## FeCoNi [Imm2], neutral interstitial boron, 27-atom cell, from the pure elements
GGA-PBE results
remark: doubtful: it includes the strain energy of another functional's geometry
defect formation energy: 1.33 eV

## δ′-dititanium nitride, neutral vacant nitrogen site, 30-atom cell, Ti-rich
GGA-PBE results
remark: doubtful: it includes the strain energy of another functional's geometry
defect formation energy: 0.41 eV

## Si3CO8 [C2], neutral vacant oxygen site (site 1 of 4), 24-atom cell, from the pure elements
PBE+D3(BJ) results
remark: doubtful: it includes the strain energy of another functional's geometry
defect formation energy: 5.01 eV

## RuNiSi2 [P21], neutral vacant ruthenium site, 32-atom cell, from the pure elements
GGA-PBEsol results
remark: doubtful: it includes the strain energy of another functional's geometry
defect formation energy: 2.21 eV